Computed values

We ran r²SCAN+rVV10 on Bi2Sr4N (No. 65) and found that its ΔHf is -0.99 eV/atom. When Rb2HfTeS2 (Cmcm) is calculated with HSE06, the calculated minimum direct band gap is 2.19 eV, the calculated band gap including spin-orbit coupling is 2.14 eV and the calculated spin-orbit-corrected direct band-gap energy is 2.14 eV.